HfZrO4 (P-1), potassium at an interstitial site (K(i)), an ordered alloy / r2SCAN / Bader charge of the K atom in charge state +1 0.69 e / Bader charge of the K atom in charge state 0 0.63 e